First-principles data

Task: estimate the DFT-PBEsol result for atomic oxygen adsorbed on the (110) surface of cubic NiAl (Pm-3m, cubic) (unreconstructed, with the step along [1-11], on the vicinal (5 4 -1) surface with terraces 10.5 Å wide, one O per 9.9 Å of step, with O at the step, bonded to 1 Al of the terrace, 1 Ni of the step's edge and 1 Ni of the terrace) (remark: not checked against measurements; on a coarse k-mesh; may be a saddle).
Answer: energy above its best site at the step 0.85 eV

Task: estimate the DFT-PBEsol result for adsorbed atomic C on the (111) surface of Rh (Fm-3m) (unreconstructed, with the B step (close-packed, with a triangular microfacet), on the vicinal (332) surface with terraces 12.3 Å wide, one C per 8.0 Å of step, with C at the step, in an fcc hollow, bonded to 1 Rh of the step's foot and 2 Rh of the terrace) (remark: not checked against measurements; on a coarse k-mesh; may be a saddle).
Answer: energy above its best site at the step 0.82 eV

Task: estimate the DFT-PBEsol result for adsorbed atomic Br on the (111) surface of Cu (Fm-3m) (unreconstructed, with the B step (close-packed, with a triangular microfacet), on the vicinal (332) surface with terraces 11.7 Å wide, one Br per 7.6 Å of step, with Br at the step, bonded to 1 Cu of the step's edge and 1 Cu of the terrace) (remark: not checked against measurements; on a coarse k-mesh; may be a saddle).
Answer: energy above its best site at the step 0.31 eV

Q: What does DFT-PBEsol give for atomic chlorine adsorbed on the (110) surface of cubic RuAl (Pm-3m, cubic) (bulk-terminated stepped (5 4 -1) surface, step edge along [1-11], terrace width 10.9 Å, one Cl per 10.3 Å of step length, step site coordinated to 1 Al and 1 Ru at the step edge plus 1 Ru on the terrace) (remark: not checked against measurements; on a coarse k-mesh; may be a saddle)?
A: The energy above its best site at the step is 0.14 eV.

Task: estimate the DFT-PBEsol result for atomic oxygen adsorbed on the (100) surface of cubic TiN (Fm-3m, cubic) (unreconstructed, with the step along [010], on the vicinal (501) surface with terraces 10.5 Å wide, one O per 8.4 Å of step, with O at the step, bonded to 1 N of the step's foot, 1 Ti of the terrace and 1 Ti of the step's foot) (remark: not checked against measurements; on a coarse k-mesh; may be a saddle).
Answer: energy above its best site at the step 3.34 eV